DFT results

10H-zinc(II) sulfide, biaxial ε_∥ = -0.8%, (0001) plane; SevenNet-l3i5 (machine-learned potential); elastic strain energy: 1.137 meV/atom; half-trace of the in-plane stress tensor (compression negative): -1.139 GPa
Cd₂ThS₄ (cadmium thorium sulfide) (Cmmm), cell parameters taken from Ca₂ThS₄; DFT-r2SCAN; average nearest-neighbor distance ⟨d_NN⟩: 2.831 angstrom; ⟨d⟩ from the Cd site to its 6 NNs: 2.889 angstrom